Simulation summary

Formula; Symmetry; Case; Theory; Remark; Result; lab value
As2Se3; C2/m; 4.5 GPa; GLLB-SC; -; electron effective mass m* 0.21 mₑ; As2Se3 (phase not stated) at ambient pressure: electron mass = 0.36 m_e
MnPtPdNi; P2/m; -; MACE-MPA-0 (machine-learned potential); without LO-TO splitting; maximum zone-center phonon frequency (no LO-TO splitting) 236 1/cm; -
P2Pd; Pa-3; -; DFT-r2SCAN; -; ΔH_f -0.44 eV/atom; -
Ga2B2As3Sb; P3m1; +2% biaxial strain in the (10-10) plane; DFT-r2SCAN; -; average volume per atom 19.9 Å³ per atom; -
O3SbSr; C2/m; -; mTASK; doubtful; hole effective mass m_h* harmonically averaged over directions 0.773 mₑ; -
C12H24N2S2; P-1; 3 GPa; r²SCAN+D3(BJ); -; electron effective mass m* 3.02 mₑ; -
CuMgSe4Zn2; I-42m; -; PET-OMat-S (machine-learned potential); -; bulk modulus B 54 GPa; -
Al4Ru5Ti; P4/mmm; 2.5 GPa; AM05; -; electronic DOS in a window of about ±0.2 eV centered on the Fermi energy 0.753 states/eV per atom; -